the reaction NH2* → NH* + H* on Rh(211) precovered with 9.4 NH per nm², 1.07 nm² cell | RPBE//rev-vdW-DF2 (remark: not checked against measurements) | ΔE of reaction with adsorbates at infinite separation 0.95 eV
CH$_{3}$CH$_{2}$I* → C$_{2}$H$_{5}$* + I* on Ir(111) precovered with 4.8 I/nm², in-plane cell area 1.03 nm² | r2SCAN+rVV10//rev-vdW-DF2 (remark: not checked against measurements) | ΔE of reaction with adsorbates at infinite separation -0.75 eV
cleavage of CH$_{2}$C(CH$_{2}$)NH* into CH$_{2}$C(CH$_{2}$)N* and H* on Al/Cu-terminated η2-CuAl(001) (setting with b shortest and a longest) | r2SCAN+rVV10//rev-vdW-DF2 (remark: not checked against measurements) | ΔE of reaction with adsorbates at infinite separation 0.46 eV
cyclo[CH(CH$_{3}$)CH$_{2}$CH$_{2}$CH$_{2}$CH$_{2}$]* → cyclo[C(CH$_{3}$)CH$_{2}$CH$_{2}$CH$_{2}$CH$_{2}$]* + H* on Hf/N-terminated HfN(100) | RPBE//rev-vdW-DF2 (remark: not checked against measurements) | ΔE of reaction with adsorbates at infinite separation 0.09 eV
reaction Al(EtCp)I* → AlI* + (EtCp)* on Al-terminated NiAl(100) | optB88-vdW//rev-vdW-DF2 (remark: this method puts whole depositions too far uphill; an adsorbate's ring lies on the surface, and has nearly left its metal) | ΔE of reaction with adsorbates at infinite separation -0.94 eV
surface reaction SiH$_{2}$I$_{2}$* → SiH$_{2}$I* + I* on the (110) face of CsCl-type RuSi with mixed Ru–Si termination and 6.2 preadsorbed CO per nm², in-plane cell area 0.97 nm² | r2SCAN+rVV10//rev-vdW-DF2 (remark: not checked against measurements; it may split as it lands) | ΔE of reaction with adsorbates at infinite separation -1.16 eV
clean TiO$_{2}$-terminated (001) surface of tetragonal SrTiO$_{3}$, etch step *OH + *OH → *O + H2O(g) (H2O forming from OH and a neighbouring OH; once the site has reacted with 2 HCl), surface area of 1.21 nm² per cell | rev-vdW-DF2//r2SCAN+rVV10 (remark: not checked against measurements; other bonds change too; the initial surface may have a lower form) | reaction energy to separated products at the most favorable site found 1.27 eV
the reaction CH3OH* → CH3O* + H* on Sc/Si-terminated ScSi(010) (axes c < a < b) | rev-vdW-DF2 (remark: not checked against measurements) | ΔE of reaction with adsorbates at infinite separation -1.29 eV
dissociation of adsorbed Ir(CH$_{2}$CHCH$_{2}$) into adsorbed Ir(CH$_{2}$CHCH) and adsorbed H on the Si-terminated (011) surface of IrSi (b < a < c setting) precovered with 15.3 Si per nm², in-plane cell area 1.57 nm² | optB88-vdW//rev-vdW-DF2 (remark: this method puts whole depositions too far uphill; the surface itself rearranges; an adsorbed state may be short-lived; the layer is metastable) | ΔE of reaction with adsorbates at infinite separation 0.11 eV
dissociation of SiHCl$_{3}$* into SiCl$_{3}$* and H* on the Si-terminated (112) surface of tetragonal WSi$_{2}$ precovered with 14.5 Si/nm², in-plane cell area 1.24 nm² | optB88-vdW//rev-vdW-DF2 (remark: not checked against measurements; an adsorbed state may be short-lived; the surface itself rearranges; the search may have missed a lower arrangement of the layer) | ΔE of reaction with adsorbates at infinite separation -1.94 eV
the reaction Ru(hfac)2(CO)2* → Ru(hfac)(CO)2* + hfac* on Ru(0001), hfac: hexafluoroacetylacetonate | r2SCAN+rVV10//rev-vdW-DF2 (remark: this method puts whole depositions too far uphill) | ΔE of reaction with adsorbates at infinite separation -1.71 eV
*CoI → *Co + *I on the mixed Co/Si-terminated CoSi$_{2}$(110) surface | optB88-vdW//rev-vdW-DF2 (remark: this method puts whole depositions too far uphill) | ΔE of reaction with adsorbates at infinite separation -0.22 eV
the reaction SiH2Cl2* → SiH2Cl* + Cl* on Si-terminated TaSi2(10-12) precovered with 9.2 Cl per nm², 1.53 nm² cell | r2SCAN+rVV10//rev-vdW-DF2 (remark: not checked against measurements; the surface itself rearranges; the layer rearranges into a lower form than its reference; it may split as it lands; the layer rearranges into a higher form than its reference, and a lower one may exist; an adsorbed state may be short-lived; the layer has a lower arrangement that the search missed; may include a further rebuilding of the surface; the layer is metastable) | ΔE of reaction with adsorbates at infinite separation 1.46 eV
Al–N(CH$_{3}$)$_{2}$ bond cleavage in Al(N(CH$_{3}$)$_{2}$)Br* to AlBr* + N(CH$_{3}$)$_{2}$* on the Al-terminated (110) surface of D023-ZrAl$_{3}$ | RPBE//rev-vdW-DF2 (remark: this method puts whole depositions too far uphill) | ΔE of reaction with adsorbates at infinite separation 0.05 eV
borosilicate glass with a 4:15 molar ratio of boron to silicon (model composition Si$_{30}$B$_{8}$O$_{72}$), reaction Si-O + HCl → Si-Cl + H-O of one molecule with one Si-O bond, one typical bond, r = 1.61 Å, θ(Si–O–Si) = 144°, nearest neighbors of attacked Si: 4 O, of leaving O: 2 Si | PBE0-D3(BJ) on r2SCAN+rVV10 geometries (remark: the same calculation in r2SCAN+rVV10 missed its lab check on reaction energies; the glass is a bond-switching model) | E(product) − E(empty glass) − E(free molecule) 0.85 eV
clean rutile-type GeO$_{2}$(110), etch step *OH + *OH → *O + H2O(g) (H2O forming from OH and a neighbouring OH; once the site has reacted with 2 HCl), simulation cell of 1.07 nm² | RPBE//r2SCAN+rVV10 (remark: not checked against measurements; other bonds change too; sensitive to the slab's thickness; the initial surface may have a lower form) | reaction energy (to the separated products, at the best site found) 1.40 eV
a-Si$_{2}$N$_{2}$O (1.7 NH$_{2}$ nm⁻², 3.4 OH nm⁻², 3.4 NH nm⁻²), etch step (*NH)2(*O)Si(OH) + HF(g) → (*NH)2SiF(OH) + *OH (HF breaking the Si-O back bond), Si site with initial bond lengths Si-O 1.62, 1.66 Å and Si-N 1.70, 1.73 Å, breaking the 1.66 Å bond, 1.18 nm² cell | rev-vdW-DF2//r2SCAN+rVV10 (remark: not checked against measurements; one patch of a glass that a learned potential made; one site of one small amorphous model; the product has a lower form; the surface is metastable, as it has a lower form) | energy of reaction from isolated reactants to product at the most favorable site sampled -0.73 eV
the reaction Ni(CH2CHCH2)(Cp)* + H* → Ni(CH2CHCH2)* + CpH* on Ni/Si-terminated NiSi(010) (axes b < a < c) | rev-vdW-DF2 (remark: this method puts whole depositions too far uphill) | ΔE of reaction with adsorbates at infinite separation -1.82 eV
Al(C$_{2}$H$_{5}$)$_{3}$Cl(ads) → Al(C$_{2}$H$_{5}$)$_{3}$(ads) + Cl(ads) on Al/Cu-terminated θ-CuAl$_{2}$(101) | r2SCAN+rVV10//rev-vdW-DF2 (remark: this method puts whole depositions too far uphill) | ΔE of reaction with adsorbates at infinite separation -0.55 eV
the reaction Mo(cyclo[CCHCHCHCH])* → Mo* + cyclo[CCHCHCHCH]* on Mo/Si-terminated tetragonal MoSi2(110) | r2SCAN+rVV10//rev-vdW-DF2 (remark: this method puts whole depositions too far uphill) | ΔE of reaction with adsorbates at infinite separation 1.53 eV
splitting of N(CH$_{3}$)$_{2}$* into CH$_{3}$NCH$_{2}$* and H* on Si-terminated RhSi(011) in the MnP structure type, indexed with b < a < c, precovered by 12.6 Si per square nanometre, in-plane cell area 1.58 nm² | r2SCAN+rVV10//rev-vdW-DF2 (remark: not checked against measurements; the surface itself rearranges; the search may have missed a lower arrangement of the layer) | ΔE of reaction with adsorbates at infinite separation -0.39 eV
CH$_{2}$C(C)CH* fragmentation step giving CH$_{2}$CC* + CH* on a RuAl(110) slab with an Al/Ru mixed termination | r2SCAN+rVV10//rev-vdW-DF2 (remark: not checked against measurements; the slab's lower magnetic state isn't used) | ΔE of reaction with adsorbates at infinite separation -0.57 eV
H transfer from adsorbed Si$_{3}$H$_{8}$ to the surface, leaving adsorbed SiH$_{3}$SiH$_{2}$SiH$_{2}$, on Si-terminated C54-TiSi$_{2}$(111) already bearing 4.4 CH$_{3}$CH(CH$_{3}$)O per square nanometer, in-plane cell area 1.36 nm² | optB88-vdW//rev-vdW-DF2 (remark: not checked against measurements; the surface itself rearranges; the layer rearranges into a lower form than its reference; an adsorbed state may be short-lived; it may split as it lands; the layer rearranges into a higher form than its reference, and a lower one may exist; the layer has a lower arrangement that the search missed; the search may have missed a lower arrangement of the layer) | ΔE of reaction with adsorbates at infinite separation 0.41 eV
mono-F-terminated Si(111), one F per top-layer Si, etch step (*Si)3SiF + Br(g) → (*Si)2SiBrF + *Si• (Br• breaking the Si-Si back bond), surface area of 1.15 nm² per cell | HSE06-D3(BJ)//r2SCAN+rVV10 with a CCSD(T) cluster correction (remark: not checked against measurements; its electronic state is in doubt; without the halogen atom's spin-orbit coupling) | product energy with respect to the separated reactants -0.80 eV